DFT results

Q: What does transition-state theory on rev-vdW-DF2//r²SCAN+rVV10 (no better than guessing on published processes) give for the initial uptake of MoCl5 after the inhibitor bis(dimethylamino)dimethylsilane (100 Pa; a full layer wherever it stays) on pair of bare Co(0001) and, as its reference, amorphous SiO2 with 4.1 OH/nm² (precursor pressure of 10 Pa) (remark: this method missed its lab check on sticking probabilities; first steps on ideal surfaces, not a film's selectivity; one patch of a glass that a learned potential made; the slab has a lower form; this approach missed its lab check on selectivity)?
A: The log10 of the Co(0001)/SiO2 uptake rate ratio at 250 °C is 9.2.